Relaxed structures from a DFT study of the aqueous equilibrium [Pb(C2H3O2)(H2O)3]⁺ ⇌ [Pb(C2H3O2)(OH)(H2O)] + H2O + H⁺; ligand, in any protonation state: acetate

They can include metastable forms and fragments. Learned potentials proposed many of the starting structures.

A dissolved species (2 C, 6 H, 4 O and 1 Pb atoms, singlet), relaxed in B3LYP-D4 in a continuum of water:
13
pbc="F F F"
Pb 1 -1.904 -0.188
O -0.42 -0.027 0.483
C 0.487 0.77 0.903
C 0.066 2.124 1.424
O 1.706 0.45 0.86
H -0.151 2.773 0.559
H 0.864 2.586 2.019
H -0.856 2.04 2.017
O -1.44 -2.609 -0.855
O 1.225 -0.994 -2.21
H 0.852 -0.099 -2.211
H -1.91 -1.846 -1.23
H -1.424 -3.264 -1.571

A dissolved species (2 C, 4 H, 3 O and 1 Pb atoms, singlet), relaxed in B3LYP-D4 in a continuum of water:
10
pbc="F F F"
Pb 2.41 -0.468 -0.827
O -0.065 -0.536 -1.1
C -0.264 0.429 -0.295
C -1.674 0.89 -0.03
O 0.713 0.988 0.292
H -1.69 1.822 0.548
H -2.208 1.023 -0.983
H -2.199 0.102 0.535
O 2.088 -1.858 0.867
H 2.889 -2.393 0.993

A dissolved species (2 C, 8 H, 5 O and 1 Pb atoms, singlet), relaxed in B3LYP-D4 in a continuum of water:
16
pbc="F F F"
Pb 1.404 -0.32 0.63
O -1.086 -0.987 0.44
C -1.485 0.215 0.356
C -2.967 0.503 0.288
O -0.663 1.182 0.36
H -3.162 1.424 -0.279
H -3.514 -0.341 -0.151
H -3.333 0.653 1.317
O 2.354 2.207 0.112
O 1.552 -0.437 -1.601
O 1.413 -3.021 0.217
H 2.295 2.774 0.898
H 3.303 2.16 -0.083
H 1.576 0.466 -1.955
H 1.825 -3.188 -0.647
H 0.488 -3.29 0.098

A dissolved species (2 C, 6 H, 4 O and 1 Pb atoms, singlet), relaxed in B3LYP-D4 in a continuum of water:
13
pbc="F F F"
Pb -1.418 -1.121 -1.018
O 0 0.672 -0.119
C 1.107 0.313 -0.646
C 2.344 1.126 -0.349
O 1.177 -0.716 -1.374
H 2.108 2.2 -0.344
H 2.697 0.857 0.66
H 3.143 0.912 -1.07
O -0.734 -2.322 0.732
O -3.058 0.001 0.701
H -1.408 -2.991 0.928
H -2.583 0.208 1.523
H -3.376 0.861 0.377

A dissolved species with 12 outer waters (2 C, 30 H, 16 O and 1 Pb atoms, singlet), relaxed in B3LYP-D4 in a continuum of water:
49
pbc="F F F"
Pb 1.654 -0.563 1.301
O 0.232 1.305 2.071
C 1.11 2.186 2.357
C 0.649 3.578 2.703
O 2.339 1.904 2.311
H 0.41 4.096 1.76
H 1.435 4.139 3.225
H -0.268 3.543 3.307
O -0.575 -1.064 0.368
O 1.995 0.522 -0.65
H 2.919 0.853 -0.685
H -0.96 -0.287 -0.117
H -0.601 -1.822 -0.283
O -2.711 -1.133 -2.289
H -1.98 -1.77 -2.137
H -2.418 -0.313 -1.835
O -0.806 -3.001 -1.438
H 0.048 -3.326 -1.809
H -1.344 -3.768 -1.132
O 1.431 -0.701 -2.908
H 0.489 -0.536 -3.062
H 1.64 -0.234 -2.038
O -2.491 1.566 1.842
H -1.518 1.559 2.006
H -2.753 0.634 1.999
O -4.172 -2.433 -0.263
H -3.79 -2.034 0.551
H -3.748 -1.932 -0.998
O -2.837 -1.255 1.916
H -1.958 -1.289 1.465
H -2.733 -1.765 2.734
O -1.799 1.068 -0.818
H -2.171 1.355 0.048
H -1.036 1.678 -0.995
O 4.627 1.631 -0.787
H 5.31 1.016 -0.481
H 4.561 2.314 -0.075
O -2.721 -4.753 -0.53
H -2.568 -5.124 0.352
H -3.306 -3.965 -0.381
O 0.43 2.573 -1.134
H 0.616 2.854 -2.042
H 1.067 1.81 -0.955
O 1.667 -3.382 -2.549
H 2.353 -3.537 -1.882
H 1.659 -2.397 -2.687
O 4.188 3.516 1.171
H 4.914 3.684 1.79
H 3.519 3.001 1.687

A dissolved species with 12 outer waters (2 C, 32 H, 17 O and 1 Pb atoms, singlet), relaxed in B3LYP-D4 in a continuum of water:
52
pbc="F F F"
Pb 0.505 -0.213 1.109
O -1.776 -1.442 0.978
C -2.47 -0.434 1.308
C -3.971 -0.544 1.402
O -1.907 0.671 1.583
H -4.443 0.353 0.977
H -4.338 -1.447 0.899
H -4.247 -0.592 2.469
O 1.094 2.413 0.901
O 0.135 0.207 -1.094
O 1.282 -2.58 0.157
H 1.108 2.885 1.772
H 1.999 2.466 0.507
H -0.257 1.093 -1.191
H 2.196 -2.391 -0.176
H 0.777 -2.965 -0.597
O -0.404 -1.405 -3.134
H -0.442 -2.293 -2.72
H -0.253 -0.787 -2.36
O 0.458 -4.445 2
H 0.872 -3.761 1.421
H 0.412 -4.037 2.878
O -0.395 -3.801 -1.684
H -0.102 -4.66 -2.023
H -1.031 -4.001 -0.947
O -2.749 3.185 0.995
H -2.135 3.295 0.233
H -2.571 2.255 1.275
O 3.721 -1.749 -0.691
H 4.181 -2.311 -1.332
H 3.373 -0.981 -1.218
O 1.935 -0.892 -4.444
H 1.06 -1.124 -4.033
H 1.716 -0.342 -5.211
O -0.761 3.075 -0.939
H -0.038 2.956 -0.27
H -0.464 3.785 -1.526
O 0.9 3.706 3.285
H -0.03 4.047 3.235
H 0.9 3.078 4.024
O 2.601 0.332 -2.023
H 2.519 0.034 -2.957
H 1.654 0.308 -1.677
O -1.935 -4.12 0.541
H -2.044 -3.152 0.702
H -1.181 -4.355 1.128
O -1.62 4.688 2.955
H -2.068 4.141 2.255
H -2.201 4.636 3.729
O 3.497 2.354 -0.43
H 3.257 1.689 -1.121
H 3.682 3.172 -0.917

A dissolved species with 12 outer waters (2 C, 34 H, 18 O and 1 Pb atoms, singlet), relaxed in B3LYP-D4 in a continuum of water:
55
pbc="F F F"
Pb 0.735 -0.109 0.171
O 1.794 1.875 -1.451
C 1.629 2.782 -0.592
C 2.133 4.182 -0.853
O 1.004 2.555 0.496
H 1.265 4.816 -1.101
H 2.842 4.207 -1.69
H 2.595 4.597 0.055
O -0.392 0.607 2.495
O -1.238 0.462 -0.819
O 0.772 -1.633 -2.096
O -0.599 -2.309 1.085
H -0.416 -0.169 3.104
H 0.176 1.3 2.907
H -1.87 0.69 -0.117
H 1.224 -2.482 -1.893
H -0.187 -1.822 -2.243
H -0.104 -3.142 0.881
H -1.515 -2.433 0.735
O -2.777 1.649 1.646
H -1.958 1.252 2.029
H -2.448 2.444 1.162
O -1.955 -1.613 -2.276
H -2.409 -2.18 -1.623
H -1.766 -0.781 -1.743
O 1.272 2.711 3.165
H 1.26 2.853 2.188
H 0.826 3.484 3.542
O 4.222 -1.62 -1.014
H 4.054 -1.183 -0.165
H 3.826 -1.016 -1.694
O -0.648 -1.809 3.745
H -0.626 -2.119 2.802
H 0.147 -2.183 4.155
O -1.47 2.663 -2.253
H -0.597 2.885 -2.612
H -1.331 1.796 -1.76
O 2.488 -3.682 -1.361
H 2.865 -4.302 -2.004
H 3.188 -2.996 -1.195
O -1.538 3.777 0.317
H -0.636 3.465 0.543
H -1.611 3.518 -0.63
O 2.942 -0.132 -2.937
H 2.705 0.71 -2.497
H 2.12 -0.661 -2.837
O 0.836 -4.574 0.601
H 1.343 -4.82 1.389
H 1.51 -4.303 -0.07
O -3.155 -2.556 0.121
H -3.693 -3.288 0.456
H -3.662 -1.727 0.328
O -4.474 -0.231 0.636
H -3.865 0.479 0.966
H -4.833 0.115 -0.195
